{"compound": "BiSb3S6", "space_group": "P2_1/m, no. 11", "system": "plane: (-1 0 2), donors: 5, acceptors: 5, bias: 0.3", "method": "Kwant, on bands from HSE06 with spin-orbit coupling", "remark": "or more, for an indirect gap, without phonons", "zero-bias tunneling resistance [log₁₀ of Ω cm²]": 5}
{"compound": "wurtzite-derived Zn2PN3", "method": "Kwant, on bands from HSE06 with spin-orbit coupling", "remark": "or more, for an indirect gap, without phonons", "zero-bias tunneling resistance [log₁₀ of Ω cm²]": 5}